rev-vdW-DF2 run on cyclo[C(CH₃)CH₂CH₂CH₂CH₂](ads) on Rh(211) finished: shortest C-Rh distance (adsorbate C, surface Rh) = 2.11 Å, shortest H-Rh distance (adsorbate H, surface Rh) = 1.84 Å, d_max(C-C) within the adsorbate = 1.54 Å, length of the C–H bond in the adsorbed state = 1.25 Å